α-cristobalite SiO<sub>2</sub>(101) surface with 4.9 single silanol groups per nm², band of the Si-H stretch of SiH2 bonded to N and O (2 modes per cell) at the reacting site after the step O-SiMe3* + SiH2(NEt2)2 → O-SiH2(NEt2)* + SiMe3(NEt2) (earlier: SiMe3(NMe2) binds at O-H and loses NMe2 as HNMe2), cell covering 1.6 square nanometres by r2SCAN+rVV10 (remark: the product may have lower forms) -> average length of the stretching bonds 1.482 Å, Cartesian interatomic force constant along the bond 16.6 eV/Å²